Li4WO5 in P-1, N on O's site, site 2i at 0.17 0.81 0.57 by r2SCAN with HSE06 band edges → unpaired electron number in the q = +3 state 0.00, unpaired electron number in the q = +2 state 1, unpaired electron number in the q = +1 state 0.00, unpaired electron number in the q = -1 state 0.00
Lu$_{4}$Hf$_{3}$O$_{12}$ in P$\bar{1}$, interstitial Lu by r2SCAN with HSE06 band edges (remark: further charges may be stable) → unpaired electron number in the q = +3 state 0.00, unpaired electron number in the q = +2 state 1, unpaired electron number in the q = +1 state 0.00
Li2TaNbO6 in R3, Mn on Li's site, site 3a at 0 0 0 by r2SCAN with HSE06 band edges (remark: further charges may be stable) → unpaired electron number in the q = +4 state 2, unpaired electron number in the q = +3 state 3, unpaired electron number in the q = +2 state 4, unpaired electron number in the q = +1 state 5
AgZn$_{3}$GaS$_{5}$ in P1, substitutional Mg impurity at the Ga site, site 1a at 0.01 0.19 0.6 by r2SCAN with HSE06 band edges (remark: further charges may be stable) → unpaired electron number in the q = 0 state 1, unpaired electron number in the q = -1 state 0.00
CaZrV$_{2}$O$_{8}$ in I$\bar{4}$m2, substitutional N impurity at the O site, site 8i at 0.2 0 0.66 by r2SCAN with HSE06 band edges (remark: further charges may be stable) → unpaired electron number in the q = +3 state 0.00, unpaired electron number in the q = +1 state 2, unpaired electron number in the q = 0 state 1, unpaired electron number in the q = -1 state 0.00
MgZn$_{2}$Te$_{3}$ in Cc, antisite Te on the Zn sublattice, site 4a at 0.0 0.25 0.5 by r2SCAN+rVV10 with HSE06 band edges → unpaired electron number in the q = +2 state 0.00, unpaired electron number in the q = +1 state 1, unpaired electron number in the q = 0 state 0.00, unpaired electron number in the q = -1 state 1, unpaired electron number in the q = -2 state 0.00
Cs$_{2}$CdSn$_{3}$Se$_{8}$ in P2$_{1}$2$_{1}$2$_{1}$, antisite Sn on the Cd sublattice by r2SCAN+rVV10 with HSE06 band edges → unpaired electron number in the q = +2 state 0.00, unpaired electron number in the q = +1 state 1, unpaired electron number in the q = 0 state 0.00
Cu$_{2}$CdSnSe$_{2}$S$_{2}$ in C2, substitutional Co impurity at the Sn site by r2SCAN with HSE06 band edges → unpaired electron number in the q = 0 state 1, unpaired electron number in the q = -1 state 4
Al$_{7}$BN$_{8}$ in Cm, substitutional Sb impurity at the Al site, site 4b at 0.34 0.24 0.17 by r2SCAN with HSE06 band edges → unpaired electron number in the q = +2 state 0.00, unpaired electron number in the q = +1 state 1, unpaired electron number in the q = 0 state 0.00, unpaired electron number in the q = -2 state 0.00
columbite-type MgV2O6 in Pbcn, Si on V's site by r2SCAN with HSE06 band edges (remark: further charges may be stable) → unpaired electron number in the q = +2 state 1, unpaired electron number in the q = 0 state 1, unpaired electron number in the q = -1 state 0.00
SnS$_{2}$ in R$\bar{3}$m, substitutional Al impurity at the Sn site, site 6c at 0 0 0.44 by r2SCAN+rVV10 with HSE06 band edges → unpaired electron number in the q = +1 state 0.00, unpaired electron number in the q = 0 state 1, unpaired electron number in the q = -1 state 0.00
Hg$_{2}$(AsO$_{4}$)F in C2/c, interstitial O by r2SCAN with HSE06 band edges → unpaired electron number in the q = +2 state 0.00, unpaired electron number in the q = +1 state 1, unpaired electron number in the q = 0 state 0.00, unpaired electron number in the q = -1 state 1, unpaired electron number in the q = -2 state 0.00
HP2-SiS$_{2}$, substitutional Cl impurity at the S site, site 4e at 0.41 0.14 0.58 by r2SCAN with HSE06 band edges → unpaired electron number in the q = +1 state 0.00, unpaired electron number in the q = 0 state 1, unpaired electron number in the q = -1 state 0.00
α-BaHf(PO$_{4}$)$_{2}$, interstitial Ba by r2SCAN with HSE06 band edges (remark: further charges may be stable) → unpaired electron number in the q = +2 state 0.00, unpaired electron number in the q = +1 state 1
Bi$_{2}$Ti$_{2}$O$_{7}$ in C2/m, O vacancy, site 8j at 0.23 0.33 0.74 by r2SCAN with HSE06 band edges (remark: further charges may be stable) → unpaired electron number in the q = +2 state 0.00, unpaired electron number in the q = 0 state 0.00, unpaired electron number in the q = -1 state 1, unpaired electron number in the q = -2 state 0.00
diamond cubic Si in Fd$\bar{3}$m, substitutional H impurity by r2SCAN with HSE06 band edges → unpaired electron number in the q = +1 state 0.00, unpaired electron number in the q = 0 state 1, unpaired electron number in the q = -1 state 0.00
Ca$_{3}$Al$_{2}$O$_{6}$ in I4/mmm, substitutional La impurity at the Ca site, site 4e at 0 0 0.18 by r2SCAN with HSE06 band edges → unpaired electron number in the q = +1 state 0.00, unpaired electron number in the q = 0 state 1, unpaired electron number in the q = -1 state 0.00
InAsSe$_{3}$ in Cmc2$_{1}$, substitutional Fe impurity at the As site by r2SCAN+rVV10 with HSE06 band edges → unpaired electron number in the q = 0 state 5, unpaired electron number in the q = -1 state 4
eulytine-type Bi$_{4}$Ge$_{3}$O$_{12}$, interstitial Ge by r2SCAN with HSE06 band edges → unpaired electron number in the q = +4 state 0.00, unpaired electron number in the q = +2 state 0.00, unpaired electron number in the q = 0 state 0.00, unpaired electron number in the q = -2 state 0.00, unpaired electron number in the q = -3 state 1, unpaired electron number in the q = -4 state 0.00
alpha-Si$_{3}$N$_{4}$, C interstitial by r2SCAN with HSE06 band edges → unpaired electron number in the q = +2 state 0.00, unpaired electron number in the q = +1 state 1, unpaired electron number in the q = 0 state 0.00, unpaired electron number in the q = -2 state 0.00
ZnSiAsP in Cc, antisite Si on the Zn sublattice by r2SCAN with HSE06 band edges → unpaired electron number in the q = +2 state 0.00, unpaired electron number in the q = +1 state 1, unpaired electron number in the q = 0 state 0.00
high-pressure clinoenstatite (MgSiO$_{3}$) in C2/c, antisite Mg on the Si sublattice by r2SCAN with HSE06 band edges → unpaired electron number in the q = +2 state 0.00, unpaired electron number in the q = +1 state 1, unpaired electron number in the q = 0 state 0.00, unpaired electron number in the q = -1 state 1, unpaired electron number in the q = -2 state 0.00
OsSbSe in P21/c, Sb vacancy by r2SCAN with HSE06 band edges → unpaired electron number in the q = +1 state 0.00, unpaired electron number in the q = 0 state 1, unpaired electron number in the q = -1 state 0.00, unpaired electron number in the q = -2 state 1, unpaired electron number in the q = -3 state 2
Sc(TeO$_{3}$)F in Pnna, antisite O on the F sublattice by r2SCAN with HSE06 band edges (remark: further charges may be stable) → unpaired electron number in the q = 0 state 1, unpaired electron number in the q = -1 state 0.00
Sr$_{4}$RhTaO$_{8}$ in Cmmm, substitutional W impurity at the Ta site by r2SCAN with HSE06 band edges → unpaired electron number in the q = +1 state 0.00, unpaired electron number in the q = 0 state 1, unpaired electron number in the q = -1 state 2
CaSi$_{2}$O$_{5}$ in P$\bar{1}$, O vacancy, site 2i at 0.07 0.2 0.39 by r2SCAN with HSE06 band edges → unpaired electron number in the q = +2 state 0.00, unpaired electron number in the q = 0 state 0.00, unpaired electron number in the q = -1 state 1, unpaired electron number in the q = -2 state 0.00
CaTiSiO5 in C2/c, Ti vacancy by r2SCAN with HSE06 band edges → unpaired electron number in the q = +4 state 0.00, unpaired electron number in the q = +3 state 1, unpaired electron number in the q = +2 state 0.00, unpaired electron number in the q = +1 state 1, unpaired electron number in the q = 0 state 2, unpaired electron number in the q = -1 state 1
Cu$_{2}$SiSeS$_{2}$ in Imm2, antisite Cu on the Si sublattice by r2SCAN with HSE06 band edges (remark: further charges may be stable) → unpaired electron number in the q = 0 state 3, unpaired electron number in the q = -1 state 0.00, unpaired electron number in the q = -2 state 1
Mg3HgS4 in P-43m, Li on Hg's site by r2SCAN with HSE06 band edges → unpaired electron number in the q = +1 state 0.00, unpaired electron number in the q = 0 state 1, unpaired electron number in the q = -1 state 0.00
MgZn3S4 in I-42m, S vacancy by r2SCAN with HSE06 band edges → unpaired electron number in the q = +2 state 0.00, unpaired electron number in the q = 0 state 0.00, unpaired electron number in the q = -1 state 1, unpaired electron number in the q = -2 state 0.00
C$_{8}$H$_{8}$O$_{2}$ in P2$_{1}$/c, substitutional N impurity at the O site, site 4e at 0.24 0.72 0.47 by r2SCAN+rVV10 with HSE06 band edges → unpaired electron number in the q = 0 state 1, unpaired electron number in the q = -1 state 0.00
Ba4B2ON4 in Cmce, La on Ba's site, site 8f at 0 0.19 0.31 by r2SCAN with HSE06 band edges (remark: further charges may be stable) → unpaired electron number in the q = +1 state 0.00, unpaired electron number in the q = 0 state 1